r2SCAN+U gives URb2OCl5 (space group I4mm) a calculated bandgap energy of 2.24 eV. r2SCAN gives Ba6In2Bi (space group Immm) an E_f of -0.55 eV atom⁻¹. r2SCAN gives Rh4MnCa2Ge3 (space group P-4m2) a bulk modulus K of 124 GPa. r2SCAN predicts that Ti20Ge9Sb3 (space group Pm) has an electron occupation of the 5s subshell per antimony atom of 1.5, a band center ε_5s − EF of occupied Sb states of -10.78 eV, an electron occupation of the 5p subshell per antimony atom of 3.7 and a band center ε_5p − EF of occupied Sb states of -4.14 eV.